Compound, Symmetry, Case, Method, Remark, Result
Ga2 O6 Ti7, C2/m, -, "r²SCAN+DMFT at 600 K, paramagnetic", -, "DMFT mass enhancement 1.24; linear specific-heat coefficient γ (DMFT, per f.u.) 16.5 mJ/(mol K²); DMFT instantaneous local magnetic moment 1.5 μB; long-lived local magnetic moment (DMFT) 0.15 μB; E_g (DMFT, paramagnetic) 0.0 eV"
Ir1 Mo1 O6, P21/c, -, "PBEsol+DMFT at 600 K, paramagnetic", -, "DMFT mass enhancement 1.00; linear specific-heat coefficient γ (DMFT, per f.u.) 10.3 mJ/(mol K²); DMFT instantaneous local magnetic moment 1.57 μB; long-lived local magnetic moment (DMFT) 0.05 μB; E_g (DMFT, paramagnetic) 0.0 eV"
O6 Os2 Ru1, Pbcn, -, "PBEsol+DMFT at 600 K, paramagnetic", -, "DMFT mass enhancement 1.10; linear specific-heat coefficient γ (DMFT, per f.u.) 9.8 mJ/(mol K²); max. local √⟨m_z²⟩ (DMFT) 1.36 μB; maximum persistent local moment μ_loc (one Cartesian component, paramagnetic DMFT) 0.20 μB; E_g (DMFT, paramagnetic) 0.0 eV"
Cu1 O20 V8, P-1, -, "PBEsol+DMFT at 600 K, paramagnetic", -, "DMFT mass enhancement 1.36; linear specific-heat coefficient γ (DMFT, per f.u.) 46.3 mJ/(mol K²); max. local √⟨m_z²⟩ (DMFT) 1.52 μB; maximum persistent local moment μ_loc (one Cartesian component, paramagnetic DMFT) 0.36 μB; E_g (DMFT, paramagnetic) 0.0 eV"
Mo2 O3, P21/m, -, "r²SCAN+DMFT at 600 K, paramagnetic", -, "DMFT mass enhancement 1.14; linear specific-heat coefficient γ (DMFT, per f.u.) 1.6 mJ/(mol K²); max. local √⟨m_z²⟩ (DMFT) 1.59 μB; maximum persistent local moment μ_loc (one Cartesian component, paramagnetic DMFT) 0.09 μB; E_g (DMFT, paramagnetic) 0.0 eV"
Ag4 Cu5 O10, P-1, -, "r²SCAN+DMFT at 600 K, paramagnetic", -, "DMFT mass enhancement 1.10; linear specific-heat coefficient γ (DMFT, per f.u.) 10.2 mJ/(mol K²); max. local √⟨m_z²⟩ (DMFT) 0.85 μB; maximum persistent local moment μ_loc (one Cartesian component, paramagnetic DMFT) 0.09 μB; E_g (DMFT, paramagnetic) 0.0 eV"
TbCrMo5S8, P1, "double counting: fixed, kelvin: 600", "PBEsol+DMFT at 600 K with a fixed double counting, paramagnetic", 4f moments left out, "DMFT mass enhancement 1.80; linear specific-heat coefficient γ (DMFT, per f.u.) 35.6 mJ/(mol K²); long-lived local magnetic moment (DMFT) 0.90 μB; DMFT instantaneous local magnetic moment 2.03 μB"
N6 Ti5 Zn1, C2/m, -, "PBEsol+DMFT at 600 K, paramagnetic", -, "DMFT mass enhancement 1.20; linear specific-heat coefficient γ (DMFT, per f.u.) 12.8 mJ/(mol K²); max. local √⟨m_z²⟩ (DMFT) 1.41 μB; maximum persistent local moment μ_loc (one Cartesian component, paramagnetic DMFT) 0.10 μB; E_g (DMFT, paramagnetic) 0.0 eV"